First-principles data

[PBEsol] one cobalt atom adsorbed on the bare (0001) face of β-phase Si3N4, non-reacted adsorption configuration (remark: the same calculation in r2SCAN+rVV10 missed its lab check; the surface is metastable, as it has a lower form): binding energy relative to the free atom (positive = bound) = 5.12 eV
[rev-vdW-DF2] single Mo adatom on hydroxylated monoclinic HfO2(-111), with 2.3 terminal OH and 2.3 bridging OH per nm², non-reacted adsorption configuration (remark: the same calculation in r2SCAN+rVV10 missed its lab check): binding energy relative to the free atom (positive = bound) = 1.81 eV
[rev-vdW-DF2] isolated Au adatom on H-covered Si(111) (H bound 1:1 to the top-layer Si atoms), including reactive configurations with the surface (remark: the same calculation in r2SCAN+rVV10 missed its lab check; it reacts with the surface, and a lower structure may well be missing): binding energy relative to the free atom (positive = bound) = 0.95 eV
[r2SCAN+rVV10] single Pt adatom on clean α-Al2O3(0001), non-reacted adsorption configuration (remark: this method missed its lab check): binding energy relative to the free atom (positive = bound) = 2.45 eV